Within a hydrogen-like model (on r2SCAN's band mass), interstitial Li in Pb3O4 in P42/mbc (remark: a hydrogen-like estimate) is found to have a donor level below the CBM of 0.02 eV and a distance of the deepest charge transition level from the closer band edge of 0.02 eV. Within r2SCAN, against HSE06's band edges, Sn_i in Mg2GeO4 in Fd-3m, cubic is found to have a donor level below the CBM of 1.51 eV, an acceptor transition level relative to the valence band maximum of 5.10 eV and a distance of the deepest charge transition level from the closer band edge of 1.93 eV. Within a hydrogen-like model (on r2SCAN's band mass), Ge_Ga in Ga2InN3 in Cmc2_1, orthorhombic (remark: a hydrogen-like estimate) is found to have a donor level below the CBM of 0.02 eV and a distance of the deepest charge transition level from the closer band edge of 0.02 eV. Ni_i in β-CdP2 was studied in r2SCAN, against HSE06's band edges, where its donor level below the CBM equals 1.68 eV and its distance of the deepest charge transition level from the closer band edge equals 0.46 eV. H_i in ordered In0.5Al0.5N in Pna2_1, orthorhombic was studied in a hydrogen-like model (on r2SCAN's band mass) (remark: a hydrogen-like estimate), where its donor level below the CBM equals 0.03 eV and its distance of the deepest charge transition level from the closer band edge equals 0.03 eV. Within r2SCAN, against HSE06's band edges, interstitial O in InGa2AlO6 in C2/c is found to have a donor level below the CBM of 2.96 eV, an acceptor transition level relative to the valence band maximum of 2.75 eV and a distance of the deepest charge transition level from the closer band edge of 1.09 eV. Al_Be in BeCd3S4 in I-42m, tetragonal was studied in a hydrogen-like model (on r2SCAN's band mass) (remark: a hydrogen-like estimate), where its donor level below the CBM equals 0.04 eV and its distance of the deepest charge transition level from the closer band edge equals 0.04 eV. Within a hydrogen-like model (on r2SCAN+rVV10's band mass), Zn_i in In2AgAsS2 in I-4m2, tetragonal (remark: a hydrogen-like estimate) is found to have a donor level below the CBM of 0.01 eV and a distance of the deepest charge transition level from the closer band edge of 0.04 eV. Within r2SCAN, against HSE06's band edges, Co_i in CuAg2PS4 in I-4, tetragonal is found to have a donor level below the CBM of 1.19 eV, an acceptor transition level relative to the valence band maximum of 1.93 eV and a distance of the deepest charge transition level from the closer band edge of 1.15 eV. Within r2SCAN, against HSE06's band edges, interstitial Co in CaF2 in Pnma is found to have a donor level below the CBM of 3.14 eV, an acceptor transition level relative to the valence band maximum of 8.34 eV and a distance of the deepest charge transition level from the closer band edge of 4.68 eV. Mg_i in ordered In0.75Al0.25As in P-43m, cubic was studied in a hydrogen-like model (on r2SCAN+rVV10's band mass) (remark: a hydrogen-like estimate), where its donor level below the CBM equals 0.01 eV and its distance of the deepest charge transition level from the closer band edge equals 0.02 eV. Within r2SCAN, against HSE06's band edges, Hg_Si in 4H-SiC is found to have a donor level below the CBM of 2.35 eV and an acceptor transition level relative to the valence band maximum of 1.31 eV. Within r2SCAN, against HSE06's band edges, Sc_Ir in IrSc3O6 in R-3, rhombohedral is found to have a donor level below the CBM of 3.43 eV, an acceptor transition level relative to the valence band maximum of 2.90 eV and a distance of the deepest charge transition level from the closer band edge of 0.97 eV. N_Ge in In4GeS4 in Pa-3, cubic was studied in r2SCAN, against HSE06's band edges, where its donor level below the CBM equals 0.58 eV, its acceptor transition level relative to the valence band maximum equals 1.77 eV, its distance of the deepest charge transition level from the closer band edge equals 0.58 eV, its photon energy ħω_max at the maximum of the defect emission band equals 1.25 eV and its classical capture barrier height in the configuration coordinate diagram equals 2.08 eV. Within r2SCAN, against HSE06's band edges, Na_i in ordered Hf0.75Zr0.25O2 in P-1, triclinic is found to have a donor level below the CBM of 0.65 eV and a distance of the deepest charge transition level from the closer band edge of 0.65 eV. Cu_i in Sn2BaS3 in P2_1/m, monoclinic was studied in r2SCAN+rVV10, against HSE06's band edges, where its donor level below the CBM equals 0.55 eV, its acceptor transition level relative to the valence band maximum equals 1.34 eV and its distance of the deepest charge transition level from the closer band edge equals 0.55 eV.